C6H18MgN4O12S2 (P-1, no. 2)
functional: r²SCAN+rVV10 shifted to the HSE06 gap
index of refraction at 589 nm for light polarized 42° from the c-axis: 1.50
index of refraction at 589 nm for light polarized 48° from the c-axis: 1.66
refractive index for 589 nm light polarised at an angle of 37° to the b-axis: 1.68

K3PmTb2Se6 (C2/m, no. 12)
functional: r²SCAN+rVV10 shifted to the HSE06 gap
refractive index at 589 nm normal to the ab plane: 2.31
refractive index at 589 nm for light polarized along b: 2.50
RI at 589 nm (along a): 2.50

RbNp3O9 (Pm, no. 6)
functional: r²SCAN shifted to the HSE06 gap
refractive index at 589 nm normal to the ab plane: 2.13
RI at 589 nm (along a): 2.20
refractive index at 589 nm for light polarized along b: 2.28

GdTlPo2 (R-3m, no. 166)
functional: r²SCAN+rVV10 shifted to the HSE06 gap
ordinary-ray index of refraction at a wavelength of 589 nm: 4.19
index of refraction along c at a wavelength of 589 nm: 4.14